Crystal	Case	Functional	Remark	Result
product complex (PC) for the abstraction MoCl4(g) + GeH3(g) → MoCl3(g) + GeH3Cl(g)	total spin 3/2	PBE0-D3(BJ)//ωB97X-D3(BJ)	not checked against measurements	relative enthalpy ΔH at 298 K (isolated reactants taken as zero) -96.6 kJ mol⁻¹
O vacancy with 2 added F near the a-HfO2/a-SiO2 interface (model 2)	1.0 Å deep in a-HfO2, measured from interface 1	HSE06 hybrid DFT	one site in one model; not checked against measurements	binding energy (positive if bound) relative to 2 separate atoms of interstitial F 6.0 Å into the amorphous HfO2, Fermi level at the CBM of amorphous HfO2 -0.81 eV